| crystal | symmetry | system | functional | remark | result |
|---|---|---|---|---|---|
| γ-InSe | - | point defect F_Se, substitutional site 3a, coordination number 3 with In ligands, mean bond length at the site 2.65 Å | HSE06 | this method missed its lab check | ε(+/−) − Ev 0.91 eV; Ec − ε(+/−) 0.24 eV |
| polar orthorhombic HfO₂ | Pca2₁, orthorhombic | point defect F_O, most stable configuration of each charge state | DD-r2SCAN | not checked against measurements | ε(+/−) − Ev 6.02 eV; pressure coefficient of the (+1/-1) charge transition level with respect to the valence band edge 13 meV/GPa; pressure coefficient of EC − ε(+1/-1) -1 meV/GPa |
| GaInO₄Zn | P2/m, monoclinic | Li_Zn-F_O complex, ordered-cation model, ground-state structure for each q | DD-r2SCAN | not checked against measurements | ε(+/0) − Ev 0.76 eV; pressure coefficient of the (+1/0) charge transition level with respect to the valence band edge -23 meV/GPa; pressure coefficient of EC − ε(+1/0) 46 meV/GPa |
| tetragonal O₃PbTi | - | point defect S_O, Wyckoff 1b site, 1-fold coordinated by Ti, mean neighbour distance 1.76 Å | DD-RSH-CAM | an unsure finite-size correction | ε(6+/0) − Ev 0.83 eV; Ec − ε(6+/0) 3.05 eV |
| HfSiO4 | I41/amd | F on O's site | r2SCAN with HSE06 band edges | the host's gap may be too narrow; the carriers probably lie mostly on the host's atoms; this method missed its lab check | ε(+/−) − Ev 5.41 eV; Ec − ε(+/−) 1.84 eV |
| zincblende GaSb | F-43m, cubic | point defect Hf_Ga | G₀W₀@r2SCAN + r2SCAN+rVV10 relaxation energies | an unsure finite-size correction; spin-orbit coupling matters here, and is left out; less sure for a partly filled d or f shell; a charge may not be stable; not converged with the cell's size; not checked against measurements | ε(+/0) − Ev 0.89 eV |
| α-Al₂O₃ | R-3c, rhombohedral | point defect Bᵢ | r2SCAN with HSE06 band edges | a lower state may be missing; an unsure finite-size correction; the host's gap may be too narrow | ε(3+/+) − Ev 5.19 eV; Ec − ε(3+/+) 2.92 eV |
| an adatom of Ni on free-standing monolayer 2H-MoS2 | - | - | rev-vdW-DF2 | such values missed their lab check | ε(+/0) − Ev -0.18 eV; Ec − ε(+/0) 1.91 eV; (+1/0) charge transition level relative to the vacuum level -6.34 eV |
| B1 MgO | - | point defect B_Mg, most stable configuration of each charge state | HSE06 | not checked against measurements | ε(0/−) − Ev 6.23 eV; pressure coefficient of the (0/-1) charge transition level with respect to the valence band edge 52 meV/GPa; pressure coefficient of EC − ε(0/-1) 13 meV/GPa |
| substitutional C on the Se site of freestanding single-layer Janus MoSSe (2H phase) | - | - | rev-vdW-DF2 | such values missed their lab check | ε(0/−) − Ev 1.24 eV; Ec − ε(0/−) 0.37 eV; (0/-1) charge transition level relative to the vacuum level -4.62 eV |
| cubic diamond (C) | - | N_C-As_C complex, most stable configuration of each charge state | r2SCAN | - | ε(+/0) − Ev 2.45 eV; pressure coefficient of the (+1/0) charge transition level with respect to the valence band edge 0 meV/GPa; pressure coefficient of EC − ε(+1/0) 5 meV/GPa |
| O₂Zr | P4₂/nmc, tetragonal | point defect Cᵢ | G₀W₀@r2SCAN + r2SCAN relaxation energies | a lower state may be missing; the host's gap may be too narrow; not converged with the cell's size; not checked against measurements | ε(2+/0) − Ev 3.99 eV |
| C adatom defect in free-standing monolayer h-BN | - | - | r2SCAN+rVV10 + spin-orbit coupling | such values missed their lab check | ε(+/0) − Ev 0.22 eV; (+1/0) charge transition level relative to the vacuum level -5.82 eV; ε(0/−) − Ev 2.89 eV; (0/-1) charge transition level relative to the vacuum level -3.15 eV; ε(−/2−) − Ev 5.15 eV; (-1/-2) charge transition level relative to the vacuum level -0.90 eV |
| As2Se3 | C2/m | interstitial Si | DD-RSH-CAM | a lower state may be missing; this method missed its lab check | ε(2+/0) − Ev 0.75 eV; Ec − ε(2+/0) 0.18 eV |
| tetragonal GeO₂ | - | Hᵢ-N_O complex, most stable configuration of each charge state | r2SCAN | one charge would lose its carrier to a band; not checked against measurements | ε(+/0) − Ev -0.44 eV; pressure coefficient of the (+1/0) charge transition level with respect to the valence band edge -10 meV/GPa; pressure coefficient of EC − ε(+1/0) 62 meV/GPa |
| bixbyite In₂O₃ | Ia-3, cubic | point defect Fᵢ, most stable configuration of each charge state | DD-r2SCAN | the same atoms are lower as another defect; not checked against measurements | ε(+/0) − Ev 0.70 eV; pressure coefficient of the (+1/0) charge transition level with respect to the valence band edge -9 meV/GPa; pressure coefficient of EC − ε(+1/0) 45 meV/GPa |
| free-standing 1T-SnS₂ monolayer with P at the Sn site | - | - | r2SCAN+rVV10 + spin-orbit coupling | such values missed their lab check | ε(0/−) − Ev 1.59 eV; Ec − ε(0/−) 0.36 eV; (0/-1) charge transition level relative to the vacuum level -5.52 eV |
| cuprite Cu₂O | - | point defect Al_Cu | HSE06 | spin-orbit coupling matters here, and is left out | ε(+/0) − Ev 1.17 eV; Ec − ε(+/0) 0.86 eV |
| rutile MgF2 | P42/mnm | C on F's site | r2SCAN with HSE06 band edges | an unsure finite-size correction; the host's gap may be too narrow | ε(3+/2+) − Ev 3.01 eV; Ec − ε(3+/2+) 6.45 eV |
| Aurivillius-phase Bi₂O₉SrTa₂ | Cmc2₁, orthorhombic | point defect Ga_Bi | DD-RSH-CAM | a charge may not be stable; a lower state may be missing | ε(0/2−) − Ev 4.21 eV; Ec − ε(0/2−) 0.26 eV |
| beta-N₄Si₃ | - | Oᵢ-Hᵢ complex, total magnetization (μB): 0 for q = +1, 1 for q = 0 | r2SCAN | one charge is never the lowest (negative U); this method missed its lab check | ε(+/0) − Ev 0.35 eV; Ec − ε(+/0) 4.64 eV |
| Ge on Se's site in free-standing monolayer GeSe (puckered) | - | - | dielectric-dependent range-separated hybrid r2SCAN | the defect holds the carrier little better than the perfect sheet does; an unsure charge correction; a charge is only barely stable; such values missed their lab check | ε(−/2−) − Ev 2.30 eV; Ec − ε(−/2−) 0.35 eV; (-1/-2) charge transition level relative to the vacuum level -3.21 eV |
| Ru on Pt's site in free-standing monolayer 1T-PtSe2 | - | - | r2SCAN+rVV10 | such values missed their lab check | ε(+/0) − Ev -0.08 eV; Ec − ε(+/0) 1.65 eV; (+1/0) charge transition level relative to the vacuum level -6.03 eV; ε(0/−) − Ev 0.98 eV; Ec − ε(0/−) 0.60 eV; (0/-1) charge transition level relative to the vacuum level -4.97 eV |
| ordered Ge₀.₂₅Si₀.₇₅ | P-4m2, tetragonal | point defect Ir_Si, chemically ordered alloy, 1c position with a first shell of 4 Si at a mean radius of 2.36 Å | G₀W₀@r2SCAN + r2SCAN relaxation energies | spin-orbit coupling matters here, and is left out; less sure for a partly filled d or f shell; a charge may not be stable; not converged with the cell's size; not checked against measurements | ε(0/−) − Ev 0.85 eV |
| hexagonal GaN | - | V_N-Si_Ga complex, total magnetization (μB): 1 for q = +1, 0 for q = 0 | HSE06 | the pair isn't bound at some charges | ε(+/0) − Ev 2.81 eV; Ec − ε(+/0) 0.41 eV |
| substitutional In on the W site in freestanding 2H-WS₂ monolayer | - | - | dielectric-dependent range-separated hybrid r2SCAN | such values missed their lab check | ε(−/2−) − Ev 2.67 eV; Ec − ε(−/2−) 0.26 eV; (-1/-2) charge transition level relative to the vacuum level -3.76 eV |
| wurtzite OZn | P6₃mc, hexagonal | point defect Mn_Zn, most stable configuration of each charge state | DD-r2SCAN | not checked against measurements | ε(+/0) − Ev 1.38 eV; pressure coefficient of the (+1/0) charge transition level with respect to the valence band edge 3 meV/GPa; pressure coefficient of EC − ε(+1/0) 12 meV/GPa |
| zincblende SeZn | F-43m, cubic | point defect Cuᵢ | DD-RSH-CAM + a hydrogenic model with r2SCAN's band mass | a lower state may be missing; less sure for a partly filled d or f shell; this method missed its lab check | ε(+/0) − Ev 3.06 eV; Ec − ε(+/0) 0.02 eV |
| an extra Mo atom in amorphous SiO2 | - | mean over cells' lowest sites | DD-PBE0 on r2SCAN geometries | not checked against measurements; a learned potential made the glass | ε(3+/2+) − Ev 2.44 eV |
| 4H-CSi | P6₃mc, hexagonal | point defect Y_Si, most stable configuration of each charge state | DD-r2SCAN | not checked against measurements | ε(0/−) − Ev 0.98 eV; pressure coefficient of the (0/-1) charge transition level with respect to the valence band edge 6 meV/GPa; pressure coefficient of EC − ε(0/-1) -3 meV/GPa |
| rutile (O₂Ti) | - | point defect Cu_Ti | r2SCAN with HSE06 band edges | less sure for a partly filled d or f shell; the host's gap is unsure; this method missed its lab check | ε(−/2−) − Ev 1.37 eV; Ec − ε(−/2−) 2.00 eV; ε(2−/3−) − Ev 2.41 eV; Ec − ε(2−/3−) 0.97 eV |
| free-standing 1T-ZrS₂ monolayer with Cu at the Zr site | - | - | dielectric-dependent range-separated hybrid r2SCAN | such values missed their lab check | ε(2+/+) − Ev 0.46 eV; Ec − ε(2+/+) 2.40 eV; (+2/+1) charge transition level relative to the vacuum level -7.05 eV; ε(+/0) − Ev 1.25 eV; Ec − ε(+/0) 1.61 eV; (+1/0) charge transition level relative to the vacuum level -6.26 eV |